First-principles data

Task: estimate the PBEsol on r²SCAN+rVV10 geometries result for Y in place of Hf at the 180° domain wall on (010) in polar orthorhombic (Pca21) HfO2 (with the tetragonal pattern reversed and the polar layers in register, which is locally Pbca, at -2% biaxial strain across the polar axis, charge -1, defect at (0, 0, 0) of the non-polar parent's cell, one defect per 52 Å² of wall, wall moving with oxygen crossing the cation plane) (remark: not checked against measurements).
Answer: ΔE‡ for motion of the undefected domain wall, same area of wall 0.724 eV